Computed values

4H-SiC, C–O defect pair (C_{i}–O_{i}), most stable configuration of each charge state / DD-r2SCAN (remark: not checked against measurements) / relaxation volume (charge +1, Fermi level at the valence band top): 18.4 Å³ / relaxation volume (charge +1, Fermi level at the conduction band bottom): 18.9 Å³ / slope of the formation energy with tensile biaxial strain in the (001) plane (charge +1, Fermi level at the valence band top): -290 meV/% / slope of the formation energy with tensile strain under uniaxial stress along [100] (charge +1, Fermi level at the valence band top, minimum over orientations): -164 meV/% / slope of the formation energy with tensile strain under uniaxial stress along [100] (charge +1, Fermi level at the valence band top, maximum over orientations): -19 meV/%
ferroelectric orthorhombic HfO2, C–F defect pair (C_{O}–F_{O}), most stable configuration of each charge state / DD-r2SCAN (remark: not checked against measurements) / relaxation volume (charge -3, Fermi level at the valence band top): 12.8 Å³ / relaxation volume (charge -3, Fermi level at the conduction band bottom): 7.4 Å³
Mg1 O1, Hg-on-Mg substitution, most stable configuration of each charge state / DD-r2SCAN (remark: not checked against measurements) / relaxation volume (charge +1, Fermi level at the valence band top): 10.4 Å³ / relaxation volume (charge +1, Fermi level at the conduction band bottom): 20.7 Å³
hcp Ru (P63/mmc), Mg on Ru's site next to a vacancy of Ru, in the lowest form on its migration path / PBEsol (remark: a rival form or path lies close; this method missed its lab check) / relaxation volume: -1.3 Å³
Al1 N1, Tc-on-Al substitution, most stable configuration of each charge state / DD-r2SCAN (remark: not checked against measurements) / relaxation volume (charge +2, Fermi level at the valence band top): 4.5 Å³ / relaxation volume (charge +2, Fermi level at the conduction band bottom): 18.5 Å³ / slope of the formation energy with tensile biaxial strain in the (001) plane (charge +2, Fermi level at the valence band top): 61 meV/% / slope of the formation energy with tensile strain under uniaxial stress along [100] (charge +2, Fermi level at the valence band top): 22 meV/%
Si, N–N defect pair (N_{Si}–N_{Si}), most stable configuration of each charge state / DD-r2SCAN / relaxation volume (charge 0): -39.7 Å³ / slope of the formation energy with tensile biaxial strain in the (001) plane (charge 0): 310 meV/% / slope of the formation energy with tensile strain under uniaxial stress along [110] (charge 0, minimum over orientations): 28 meV/% / slope of the formation energy with tensile strain under uniaxial stress along [110] (charge 0, maximum over orientations): 263 meV/%
Ir, substitutional vanadium dopant complexed with a monovacancy, lowest-energy state along the hop path / RPBE (remark: a rival form or path lies close; the same calculation in PBEsol missed its lab check) / relaxation volume: -6.9 Å³
Ga1 In1 O4 Zn1 (P2/m, No. 10), Ga–N defect pair (Ga_{Zn}–N_{O}), ordered cation sublattice, most stable configuration taken separately for each charge state / HSE06 (remark: not checked against measurements) / relaxation volume (charge 0): -0.9 Å³ / slope of the formation energy with tensile biaxial strain in the (001) plane (charge 0): 33 meV/% / slope of the formation energy with tensile strain under uniaxial stress along [100] (charge 0): 12 meV/%
O1 Zn1, Na–vacancy defect pair (Na_{Zn}–V_{Zn}), lowest-energy state along the hop path / r2SCAN (remark: the pair may not be bound; a rival form or path lies close; an unsure charge correction; not checked against measurements) / relaxation volume (charge -3, Fermi level at the valence band top): 5.9 Å³ / relaxation volume (charge -3, Fermi level at the conduction band bottom): 1.0 Å³
Ni (Fm-3m), Zn on Ni's site / RPBE (remark: this method missed its lab check) / relaxation volume: 2.2 Å³ / slope of the formation energy with tensile biaxial strain in the (111) plane: -35 meV/% / slope of the formation energy with tensile strain under uniaxial stress along [100]: -7 meV/%
cubic Sc2O3 (Ia-3), F on O's site, in its lowest form at each charge / HSE06 (remark: not checked against measurements) / relaxation volume (charge -1, Fermi level at the valence band top): 7.3 Å³ / relaxation volume (charge -1, Fermi level at the conduction band bottom): 6.0 Å³ / slope of the formation energy with tensile biaxial strain in the (001) plane (charge -1, Fermi level at the valence band top, minimum over orientations): -104 meV/% / slope of the formation energy with tensile biaxial strain in the (001) plane (charge -1, Fermi level at the valence band top, maximum over orientations): -86 meV/% / slope of the formation energy with tensile strain under uniaxial stress along [110] (charge -1, Fermi level at the valence band top, minimum over orientations): -57 meV/% / slope of the formation energy with tensile strain under uniaxial stress along [110] (charge -1, Fermi level at the valence band top, maximum over orientations): -12 meV/%
CoSi2 (Fm-3m), C on Co's site / r2SCAN / relaxation volume (192-site supercell): -5.3 Å³ / distance from the defect atom to the nearest Si atom: 2.29 Å / Bader charge of the C defect atom: -1.98 e
Al1 Cu1 (C2/m, No. 12), off-center Cl on the Cu site, Cu(4i) site with d_NN = 2.38 Å (to Al), cell angle β = 125° / r2SCAN (remark: a host atom left its site as it relaxed) / relaxation volume (240-site supercell): 13.8 Å³ / distance from the defect atom to the nearest Al atom: 2.27 Å / displacement of the Cl defect atom from the center of its site: 1.44 Å
Ta (Im-3m, No. 229), Au–vacancy defect pair (Au_{Ta}–V_{Ta}), lowest-energy state along the hop path / RPBE (remark: the same calculation in PBEsol missed its lab check) / relaxation volume: -9.6 Å³
hcp Ti, substitutional Pt dopant / PBEsol (remark: this method missed its lab check) / relaxation volume: -4.1 Å³ / slope of the formation energy with tensile biaxial strain in the (001) plane: 41 meV/% / slope of the formation energy with tensile strain under uniaxial stress along [100]: 12 meV/%
beta-Si3N4, Ge-on-N substitution, most stable configuration of each charge state / HSE06 (remark: not checked against measurements) / relaxation volume (charge +1, Fermi level at the valence band top): 16.5 Å³ / relaxation volume (charge +1, Fermi level at the conduction band bottom): 18.7 Å³ / slope of the formation energy with tensile biaxial strain in the (001) plane (charge +1, Fermi level at the valence band top): -703 meV/% / slope of the formation energy with tensile strain under uniaxial stress along [100] (charge +1, Fermi level at the valence band top): -203 meV/%
CsCl-type RuAl, Hf-on-Ru substitution / r2SCAN (remark: not checked against measurements) / relaxation volume: 9.8 Å³ / slope of the formation energy with tensile biaxial strain in the (001) plane: -145 meV/% / slope of the formation energy with tensile strain under uniaxial stress along [100]: -50 meV/%
alpha-quartz SiO2 (P3221, No. 154), Cu in an interstitial position, most stable configuration of each charge state / HSE06 (remark: energies and stresses disagree on it; not checked against measurements) / relaxation volume (charge +2, Fermi level at the valence band top): -0.7 Å³ / relaxation volume (charge +2, Fermi level at the conduction band bottom): 32.9 Å³
zinc-blende AlAs (F-43m), Si on Al's site next to interstitial H, in its lowest form at each charge / HSE06 (remark: not checked against measurements) / relaxation volume (charge 0): -2.4 Å³ / slope of the formation energy with tensile biaxial strain in the (001) plane (charge 0): 12 meV/% / slope of the formation energy with tensile strain under uniaxial stress along [110] (charge 0): 6 meV/%
As1 Ga1, P–vacancy defect pair (P_{As}–V_{As}), lowest-energy state along the hop path / HSE06 (remark: a rival form or path lies close; the same calculation in r2SCAN missed its lab check) / relaxation volume (charge +1, Fermi level at the valence band top): -12.1 Å³ / relaxation volume (charge +1, Fermi level at the conduction band bottom): 6.7 Å³
Cu, substitutional Au dopant / PBEsol (remark: this method missed its lab check) / relaxation volume: 6.6 Å³ / slope of the formation energy with tensile biaxial strain in the (111) plane: -89 meV/% / slope of the formation energy with tensile strain under uniaxial stress along [100]: -12 meV/%
alpha-Al2O3 (R-3c), As on Al's site, in its lowest form at each charge / HSE06 (remark: not checked against measurements) / relaxation volume (charge +2, Fermi level at the valence band top): 2.6 Å³ / relaxation volume (charge +2, Fermi level at the conduction band bottom): 19.0 Å³ / slope of the formation energy with tensile biaxial strain in the (001) plane (charge +2, Fermi level at the valence band top): 102 meV/% / slope of the formation energy with tensile strain under uniaxial stress along [100] (charge +2, Fermi level at the valence band top): 36 meV/%
monoclinic Ga2O3, Li–H defect pair (Li_{Ga}–H_{i}), most stable configuration of each charge state / DD-r2SCAN (remark: not checked against measurements) / relaxation volume (charge +1, Fermi level at the valence band top): 4.2 Å³ / relaxation volume (charge +1, Fermi level at the conduction band bottom): 11.4 Å³
diamond (C), Si–vacancy defect pair (Si_{C}–V_{C}), most stable configuration of each charge state / HSE06 / relaxation volume (charge -2, Fermi level at the valence band top): 3.1 Å³ / relaxation volume (charge -2, Fermi level at the conduction band bottom): 1.4 Å³ / slope of the formation energy with tensile biaxial strain in the (001) plane (charge -2, Fermi level at the valence band top): -161 meV/% / slope of the formation energy with tensile strain under uniaxial stress along [110] (charge -2, Fermi level at the valence band top, minimum over orientations): -248 meV/% / slope of the formation energy with tensile strain under uniaxial stress along [110] (charge -2, Fermi level at the valence band top, maximum over orientations): 89 meV/%